DFT results

Q: What does RPBE//rev-vdW-DF2 give for CH3OH on Ru(0001) with 5.9 preadsorbed O atoms per nm² (1.02 nm² cell) (remark: the same calculation in rev-vdW-DF2 missed its lab check on clean surfaces)?
A: The adsorption energy, with more negative values meaning stronger binding is -0.31 eV and the change in adsorption energy relative to the clean surface (positive = weaker binding) is -0.18 eV.

Q: What does RPBE//rev-vdW-DF2 give for HCHO adsorbed on Ir(111) precovered with 7.8 CO per nm² (1.03 nm² cell) (remark: the same calculation in rev-vdW-DF2 missed its lab check on clean surfaces; the layer rearranges into a higher form than its reference, and a lower one may exist)?
A: The adsorption energy, with more negative values meaning stronger binding is 0.43 eV.

Task: estimate the r2SCAN+rVV10//rev-vdW-DF2 result for MoF6 on Mo(321) with 5.4 preadsorbed Si atoms per nm² (1.11 nm² cell) (remark: the same calculation in rev-vdW-DF2 missed its lab check on clean surfaces).
Answer: adsorption energy, with more negative values meaning stronger binding -2.67 eV